crystal; system; theory; remark; result
bare Mo(110); "C atom (in C2H5N; bonded to 3 H and N) of the adsorbed product of the step NMe2* → MeN=CH2* + H* (earlier: NMe2 is adsorbed alone), coverage 0.89 per nm²"; RPBE ΔSCF on r2SCAN+rVV10 geometries; "its lab check passed, but had no case like this; the product may have lower forms"; core-level C 1s binding energy (from the Fermi level, calibrated to one measured line) 285.43 eV
(0001) surface of β-Si3N4 with NH2 and NH coverages of 6.0 and 6.0 nm⁻²; "C atom (in C12H27HfO3; bonded to 3 H and C; one of 9 alike) of the adsorbed product of the step N-H* + Hf(OtBu)4 → N-Hf(OtBu)3* + tBuOH, areal coverage of 0.67 per square nanometer"; PBEsol ΔSCF on r2SCAN+rVV10 geometries; "its lab check passed, but had no case like this; the product may have lower forms"; core-level C 1s binding energy (from the vacuum level of the adsorbate-free surface, calibrated to one measured line) 288.96 eV